Simulation summary

Calculations on cubic intermetallic LiRuCd$_{2}$ in Fm-3m, No. 225 with r2SCAN meta-GGA (remark: doubtful) yield an electronic DOS in a window of about ±0.2 eV centered on the Fermi energy of 0.539 states/eV per atom.
With DFT (PBE), we obtain for VMoSi2 in Pmmm an electronic DOS in a window of about ±0.2 eV centered on the Fermi energy of 0.720 states/eV per atom, an average band velocity magnitude at E$_{F}$ of 4.860 10⁵ m/s, a Hill shear modulus of 81.12 GPa, a Young's modulus (Voigt–Reuss–Hill average) of 212.7 GPa, a Poisson's ratio from the Hill-averaged bulk and shear moduli of 0.311 and an isotropic aggregate V$_{P}$ of 6.942 km s⁻¹.
Calculations on orthorhombic Nb1 O6 Sb1 Sn2 in Amm2, No. 38 with PBE0 yield a calculated bandgap of 2.55 eV.
With DFT (PBE), we obtain for Nb3B4 in Immm (-2% biaxial strain in the (001) plane) an electronic DOS in a window of about ±0.2 eV centered on the Fermi energy of 0.293 states/eV per atom, an E(ε) − E(0) of 16.59 meV atom⁻¹ and a half-trace of the in-plane stress tensor (compression negative) of -12.78 GPa.
With r2SCAN meta-GGA, we obtain for tetragonal calcium bismuth tantalum oxide (Ca$_{2}$BiTaO$_{6}$) in I4/m, No. 87 (remark: doubtful: it includes the strain energy of another functional's geometry) a heat of formation of -2.65 eV per atom.
Experimentally, unstrained InGaO3 (β-Ga2O3 type, C2/m) has a band gap of 3.3 eV (approximate). Calculations on hexagonal indium gallium oxide (InGaO$_{3}$) in P6$_{3}$/mmc, No. 194 (fixed LuGaO$_{3}$ cell) with DFT (PBE) yield a calculated bandgap of 1.03 eV.
With HSE06 hybrid DFT, we obtain for a 2D sheet of In1 S1 Sc1 Te2 (both in-plane lattice constants changed by +1%) (remark: doubtful) an ionization potential (IP) of 5.44 eV.
Calculations on tetragonal Al1 As2 B1 in P-4m2, No. 115 with DFT (PBE) yield a Hill shear modulus of 61.24 GPa, a Young's modulus (Voigt–Reuss–Hill average) of 149.4 GPa, a stiffness matrix element C11 of 175.8 GPa, a stiffness matrix element C12 of 24.08 GPa and a stiffness matrix element C13 of 56.31 GPa.